Simulation summary

W$_{5}$RuPt$_{4}$ (#123), (101)-oriented surface, 10.8 Å thick by vdW-DF3-opt1 (remark: doubtful: it includes the strain energy of another functional's geometry) -> specific surface energy 3.17 J m⁻²
Mg$_{4}$IrCu$_{2}$ (#166), (0001)-oriented surface, 7.0 Å thick by DFT-LDA (remark: doubtful: it includes the strain energy of another functional's geometry) -> specific surface energy 0.97 J m⁻²
Zr$_{4}$N (#221), C replacing N ($\mathrm{C_{N}}$), on 1 of 8 sublattice sites by r2SCAN meta-GGA -> substitutional energy 2.27 eV
Ge$_{2}$As$_{2}$Te$_{5}$ (#164), Cd replacing Ge ($\mathrm{Cd_{Ge}}$), 12.5% Cd substitution by r²SCAN+rVV10 -> length of lattice vector a 4.117 Å, cell parameter along the c axis 16.79 Å, avg. dopant–NN distance (6 neighbors) 2.977 Å, ΔV/V (per-atom volumes) -0.376 %